First-principles data

[transition-state theory on rev-vdW-DF2//r²SCAN+rVV10] amorphous HfO2 with 6.7 OH/nm², reaction O-H* + Hf(NEtMe)4 → O-Hf(NEtMe)3* + HNEtMe (Hf(NEtMe)4 = tetrakis(ethylmethylamido)hafnium) at a full inhibitor layer of (dimethylamino)trimethylsilane (bound by SiMe3(NMe2) + H* → SiC3H9* + C2H7N; 2.5 per nm²), less one molecule per cell,, supercell area 1.19 nm², p_gas = 10 Pa (remark: not checked against measurements; crowded by its periodic images; one patch of a glass that a learned potential made; the top may be a constrained point on the way into the layer; with estimated vibrations): Arrhenius activation energy referenced to the adsorbed state at 250 °C = 0.86 eV, log10 of the forward rate constant from the adsorbed state (s⁻¹) at 250 °C = -0.3
[transition-state theory on ωB97M-V//r²SCAN+rVV10] amorphous SiO2 with 4.1 OH per nm², reaction Ru(chd)(CO)3 → Ru(chd)(CO)2* + CO (Ru(chd)(CO)3 = tricarbonyl(1,3-cyclohexadiene)ruthenium) at a full inhibitor layer of acetic acid (bound by AcOH + OH* → C2H3O2* + H2O; 3.4 per nm²), 1.45 nm² cell, gas at 10 Pa (remark: not checked against measurements; one patch of a glass that a learned potential made; the slab has a lower form; with estimated vibrations): Arrhenius activation energy referenced to the adsorbed state at 250 °C = 1.46 eV, log10 of the forward rate constant from the adsorbed state (s⁻¹) at 250 °C = -0.1, log10 of the back-reaction rate constant in s⁻¹ at 250 °C = 9.5, Arrhenius desorption energy E_des of the gaseous product, T = 250 °C = 0.27 eV, base-10 logarithm of the product desorption rate constant in s⁻¹ at 250 °C = 10.9, log10 γ (γ = reaction probability per collision) at 250 °C = -11.5
[transition-state theory on rev-vdW-DF2//r²SCAN+rVV10] amorphous Al2O3 with 7.2 OH/nm², reaction O-H* + MoCl5 → O-MoCl4* + HCl at a full inhibitor layer of hexafluoroacetylacetone (enol) (bound by Hhfac + OH* → C5HO2F6* + H2O; 2.7 per nm²), supercell area 1.11 nm², p_gas = 10 Pa (remark: not checked against measurements; one patch of a glass that a learned potential made; the slab has a lower form; with estimated vibrations): Arrhenius activation energy referenced to the adsorbed state at 400 °C = 2.50 eV, log10 of the forward rate constant from the adsorbed state (s⁻¹) at 400 °C = -8.4, log10 of the back-reaction rate constant in s⁻¹ at 400 °C = 9.7, log10 γ (γ = reaction probability per collision) at 400 °C = -23.0
[transition-state theory on rev-vdW-DF2//r²SCAN+rVV10] Cu2O(100) model of the Cu native oxide, with 5.6 bridging OH sites per nm², reaction Ru(tmm)(CO)3 → Ru(tmm)(CO)2* + CO (Ru(tmm)(CO)3 = tricarbonyl(trimethylenemethane)ruthenium) at a full inhibitor layer of (dimethylamino)trimethylsilane (bound by SiMe3(NMe2) + H* → SiC3H9* + C2H7N; 2.8 per nm²), less one molecule per cell,, supercell area 1.43 nm², p_gas = 10 Pa (remark: not checked against measurements; with estimated vibrations): Arrhenius activation energy referenced to the adsorbed state at 250 °C = 1.99 eV, log10 of the forward rate constant from the adsorbed state (s⁻¹) at 250 °C = -7.4, log10 of the back-reaction rate constant in s⁻¹ at 250 °C = 9.2, log10 γ (γ = reaction probability per collision) at 250 °C = -20.4
[transition-state theory on optB88-vdW//r²SCAN+rVV10] amorphous Si3N4 with 4.3 NH2 and 4.3 NH per nm², reaction N-H* + MoCl5 → N-MoCl4* + HCl at a full inhibitor layer of 2,2,6,6-tetramethyl-3,5-heptanedione (enol) (bound by Hthd + NH2* → C11H19O2* + NH3; 1.7 per nm²), 1.16 nm² cell, gas at 10 Pa (remark: not checked against measurements; a higher saddle may lie on the way; from a constrained structure, not a true saddle; its edge-sharing tetrahedra may be unusually reactive; its electronic state is in doubt; one patch of a glass that a learned potential made; the slab has a lower form; with estimated vibrations): Arrhenius activation energy referenced to the adsorbed state at 400 °C = 1.86 eV, log10 of the forward rate constant from the adsorbed state (s⁻¹) at 400 °C = -3.4
[transition-state theory on optB88-vdW//r²SCAN+rVV10] clean Mo(110), reaction Mo-[C3H7Si]* + MoCl5 → Mo-MoCl4* + [C3H7Si]Cl at a full inhibitor layer of trichloro(propyl)silane (bound by Si(nPr)Cl3 → SiC3H7* + 3 Cl*; 2.0 per nm²), supercell area 1.54 nm², p_gas = 10 Pa (remark: not checked against measurements; a higher saddle may lie on the way; from a constrained structure, not a true saddle; with estimated vibrations): Arrhenius activation energy referenced to the adsorbed state at 400 °C = 1.46 eV, log10 of the forward rate constant from the adsorbed state (s⁻¹) at 400 °C = 2.3, base-10 logarithm of the per-site forward rate in s⁻¹ at 400 °C, assuming no reverse reaction = 1.1
[transition-state theory on rev-vdW-DF2//r²SCAN+rVV10] clean W(110), reaction MoCp2H2 → MoH(C5H5)2* + H* (MoCp2H2 = bis(cyclopentadienyl)dihydridomolybdenum) at a full inhibitor layer of aniline (bound by aniline → C6H6N* + ½ H2; 2.0 per nm²), less one molecule per cell,, supercell area 1.48 nm², p_gas = 10 Pa (remark: not checked against measurements; an unconfirmed saddle; with estimated vibrations): Arrhenius activation energy referenced to the adsorbed state at 250 °C = 0.08 eV, log10 of the forward rate constant from the adsorbed state (s⁻¹) at 250 °C = 12.3, log10 of the back-reaction rate constant in s⁻¹ at 250 °C = 12.6, log10 γ (γ = reaction probability per collision) at 250 °C = 0.0
[transition-state theory on HSE06-D3(BJ)//r²SCAN+rVV10] amorphous TiO2 with 4.1 OH per nm², reaction O-H* + HfCl4 → O-HfCl3* + HCl at a full inhibitor layer of acetylacetone (enol) (bound by Hacac + OH* → C5H7O2* + H2O; 2.0 per nm²), 1.46 nm² cell, gas at 10 Pa (remark: not checked against measurements; one patch of a glass that a learned potential made; with estimated vibrations): Arrhenius activation energy referenced to the adsorbed state at 250 °C = 0.73 eV, log10 of the forward rate constant from the adsorbed state (s⁻¹) at 250 °C = 6.1, log10 of the back-reaction rate constant in s⁻¹ at 250 °C = 8.8, Arrhenius desorption energy E_des of the gaseous product, T = 250 °C = 0.45 eV, base-10 logarithm of the product desorption rate constant in s⁻¹ at 250 °C = 11.5, log10 γ (γ = reaction probability per collision) at 250 °C = 0.0
[transition-state theory on optB88-vdW//r²SCAN+rVV10] Ge(100)-(2×1) with two H per dimer, one on each dimer atom, reaction PH3 → PH2* + H*, supercell area 1.28 nm², p_gas = 10 Pa (remark: r2SCAN+rVV10 missed its lab check on sticking probabilities): Arrhenius activation energy referenced to the adsorbed state at 250 °C = 1.20 eV, log10 of the forward rate constant from the adsorbed state (s⁻¹) at 250 °C = 0.0, log10 of the back-reaction rate constant in s⁻¹ at 250 °C = 2.0, base-10 logarithm of the per-site forward rate in s⁻¹ at 250 °C, assuming no reverse reaction = -8.1
[transition-state theory on ωB97M-V//r²SCAN+rVV10] hydroxylated monoclinic ZrO2(-111), with 4.5 bridging OH per nm², reaction O-H* + HfCl4 → O-HfCl3* + HCl at a full inhibitor layer of (dimethylamino)trimethylsilane (bound by SiMe3(NMe2) + H* → SiC3H9* + C2H7N; 3.0 per nm²), less one molecule per cell,, 1.33 nm² cell, gas at 10 Pa (remark: not checked against measurements; with estimated vibrations): Arrhenius activation energy referenced to the adsorbed state at 250 °C = 0.82 eV, log10 of the forward rate constant from the adsorbed state (s⁻¹) at 250 °C = 5.2, log10 of the back-reaction rate constant in s⁻¹ at 250 °C = 7.8, log10 γ (γ = reaction probability per collision) at 250 °C = 0.0
[transition-state theory on optB88-vdW//r²SCAN+rVV10] amorphous Si2N2O (1.7 NH2/nm², 3.4 OH/nm², 3.4 NH/nm²), reaction N-H* + GeCl4 → N-GeCl3* + HCl, supercell area 1.18 nm², p_gas = 10 Pa (remark: r2SCAN+rVV10 missed its lab check on sticking probabilities; includes a surface proton's move; its edge-sharing tetrahedra may be unusually reactive; one patch of a glass that a learned potential made; the slab has a lower form): Arrhenius activation energy referenced to the adsorbed state at 250 °C = 0.66 eV, log10 of the forward rate constant from the adsorbed state (s⁻¹) at 250 °C = 6.3
[transition-state theory on r²SCAN+rVV10] pristine TiN(100), reaction RuCp2 → C10H9Ru* + H* (by C-H scission, on the surface's metal atoms; RuCp2 = bis(cyclopentadienyl)ruthenium) at a full inhibitor layer of 3-hexyne (bound by hexyne → C6H9* + ½ H2; 2.8 per nm²), less one molecule per cell,, supercell area 1.78 nm², p_gas = 10 Pa (remark: not checked against measurements; with estimated vibrations): Arrhenius activation energy referenced to the adsorbed state at 250 °C = 1.55 eV, log10 of the forward prefactor in s⁻¹ at 250 °C, with the adsorbed state as the initial state = 12.8, log10 of the forward rate constant from the adsorbed state (s⁻¹) at 250 °C = -2.2, log10 of the back-reaction rate constant in s⁻¹ at 250 °C = 5.2, log10 γ (γ = reaction probability per collision) at 250 °C = -10.6
[transition-state theory on r²SCAN+rVV10] Ru(0001) surface covered by a quarter monolayer of oxygen on hcp sites in a (2×2) pattern, reaction H2 → H* + H* (on the surface's metal atoms), supercell area 1.01 nm², p_gas = 10 Pa (remark: this method missed its lab check on barriers): Arrhenius activation energy referenced to the adsorbed state at 250 °C = 0.03 eV, log10 of the forward prefactor in s⁻¹ at 250 °C, with the adsorbed state as the initial state = 12.9, log10 of the forward rate constant from the adsorbed state (s⁻¹) at 250 °C = 12.6, log10 of the back-reaction rate constant in s⁻¹ at 250 °C = 11.2, log10 γ (γ = reaction probability per collision) at 250 °C = 0.0
[transition-state theory on HSE06-D3(BJ)//r²SCAN+rVV10] amorphous MoO3 with 4.1 OH/nm² (model of the native oxide on Mo), reaction Ru(tmm)(CO)3 → Ru(tmm)(CO)2* + CO (Ru(tmm)(CO)3 = tricarbonyl(trimethylenemethane)ruthenium) at a full inhibitor layer of (dimethylamino)trimethylsilane (bound by SiMe3(NMe2) + H* → SiC3H9* + C2H7N; 2.7 per nm²), supercell area 1.46 nm², p_gas = 10 Pa (remark: not checked against measurements; one patch of a glass that a learned potential made; with estimated vibrations): Arrhenius activation energy referenced to the adsorbed state at 250 °C = 1.98 eV, log10 of the forward rate constant from the adsorbed state (s⁻¹) at 250 °C = -5.6, log10 of the back-reaction rate constant in s⁻¹ at 250 °C = 10.6, Arrhenius desorption energy E_des of the gaseous product, T = 250 °C = 0.20 eV, base-10 logarithm of the product desorption rate constant in s⁻¹ at 250 °C = 12.0, log10 γ (γ = reaction probability per collision) at 250 °C = -19.3
[transition-state theory on rev-vdW-DF2//r²SCAN+rVV10] clean Cu(111), reaction RuCpEt(CO)2 → Ru(C5H5)Et(CO)* + CO* (RuCpEt(CO)2 = dicarbonyl(cyclopentadienyl)(ethyl)ruthenium), supercell area 0.88 nm², p_gas = 10 Pa (remark: this method missed its lab check on sticking probabilities): Arrhenius activation energy referenced to the adsorbed state at 250 °C = 0.42 eV, log10 of the forward rate constant from the adsorbed state (s⁻¹) at 250 °C = 7.5, log10 of the back-reaction rate constant in s⁻¹ at 250 °C = 8.4, base-10 logarithm of the per-site forward rate in s⁻¹ at 250 °C, assuming no reverse reaction = -0.2
[transition-state theory on rev-vdW-DF2//r²SCAN+rVV10] clean Co(0001), reaction CoCp2 → C10H9Co* + H* (by C-H scission; CoCp2 = bis(cyclopentadienyl)cobalt) at a full inhibitor layer of (dimethylamino)trimethylsilane (bound by SiMe3(NMe2) → SiC5H14N* + ½ H2; 2.0 per nm²), less one molecule per cell,, supercell area 1.47 nm², p_gas = 10 Pa (remark: not checked against measurements; its electronic state is in doubt; with estimated vibrations): Arrhenius activation energy referenced to the adsorbed state at 250 °C = 0.18 eV, log10 of the forward rate constant from the adsorbed state (s⁻¹) at 250 °C = 9.5, log10 of the back-reaction rate constant in s⁻¹ at 250 °C = 4.8, log10 γ (γ = reaction probability per collision) at 250 °C = 0.0
[transition-state theory on rev-vdW-DF2//r²SCAN+rVV10] bare Pt(111), reaction MoO2Cl2 → MoO2Cl* + Cl* at a full inhibitor layer of acetylacetone (enol) (bound by Hacac → C5H7O2* + ½ H2; 2.4 per nm²), less one molecule per cell,, 1.67 nm² cell, gas at 10 Pa (remark: not checked against measurements; with estimated vibrations): Arrhenius activation energy referenced to the adsorbed state at 400 °C = 0.15 eV, log10 of the forward rate constant from the adsorbed state (s⁻¹) at 400 °C = 12.1, log10 of the back-reaction rate constant in s⁻¹ at 400 °C = 12.1, base-10 logarithm of the per-site forward rate in s⁻¹ at 400 °C, assuming no reverse reaction = 4.2
[transition-state theory on rev-vdW-DF2//r²SCAN+rVV10] clean Rh(111), reaction MoCl5 → MoCl4* + Cl*, supercell area 0.99 nm², p_gas = 10 Pa (remark: this method missed its lab check on sticking probabilities; its electronic state is in doubt; r2SCAN+rVV10's magnetism here may be an artefact): Arrhenius activation energy referenced to the adsorbed state at 250 °C = 0.15 eV, log10 of the forward rate constant from the adsorbed state (s⁻¹) at 250 °C = 11.3, log10 of the back-reaction rate constant in s⁻¹ at 250 °C = 8.7, base-10 logarithm of the per-site forward rate in s⁻¹ at 250 °C, assuming no reverse reaction = 4.1
[transition-state theory on r²SCAN+rVV10] Si(100)-(2×1), with one H on each dimer atom, reaction PH3 → PH2* + H* (opening one of the surface's Si-Si bonds), 1.18 nm² cell, gas at 10 Pa (remark: this method missed its lab check on sticking probabilities): Arrhenius activation energy referenced to the adsorbed state at 250 °C = 1.48 eV, log10 of the forward prefactor in s⁻¹ at 250 °C, with the adsorbed state as the initial state = 11.4, log10 of the forward rate constant from the adsorbed state (s⁻¹) at 250 °C = -2.9, log10 of the back-reaction rate constant in s⁻¹ at 250 °C = -3.3, base-10 logarithm of the per-site forward rate in s⁻¹ at 250 °C, assuming no reverse reaction = -11.8
[transition-state theory on rev-vdW-DF2//r²SCAN+rVV10] amorphous Ta2O5 with 4.7 OH/nm², reaction C4H9S* + H2O → BuSH + OH* at a full inhibitor layer of butanethiol (bound by BuSH + OH* → C4H9S* + H2O; 3.1 per nm²), supercell area 1.27 nm², p_gas = 10 Pa (remark: r2SCAN+rVV10 missed its lab check on layers' densities and losses; one patch of a glass that a learned potential made; the slab has a lower form): Arrhenius activation energy referenced to the adsorbed state at 250 °C = 0.44 eV, log10 of the forward rate constant from the adsorbed state (s⁻¹) at 250 °C = 8.7, log10 of the back-reaction rate constant in s⁻¹ at 250 °C = 9.0, Arrhenius desorption energy E_des of the gaseous product, T = 250 °C = 0.62 eV, base-10 logarithm of the product desorption rate constant in s⁻¹ at 250 °C = 12.3, log10 γ (γ = reaction probability per collision) at 250 °C = -1.4